compound & case & method & remark & Bader charge of the attacked S [e] & Bader charge of the leaving S [e] & Bader charge of the molecule's N [e] & Bader charge of the transferred H [e] \\
\hline
GeS2 glass & reaction S-S + NH3 → S-NH2 + H-S of one molecule with one S-S bond, at one 2.05 Å bond picked for a low transition state and for a low product, with the attacked S bonded to 1 S and 1 Ge, and the leaving S to 1 S and 1 Ge at an angle of 104° to the bond, at the transition state & r²SCAN+rVV10 & a learned potential made the glass; other bonds change too & -0.21 & -0.03 & -1.32 & 0.08 \\